Simulation summary

According to HSE06+D3, HfHg2Cl6 in C2/m, monoclinic has a calculated band gap of 3.30 eV. At the PBEsol level, Hg4Mg5Sb in P4/mmm, tetragonal shows a calculated band gap of 0.00 eV.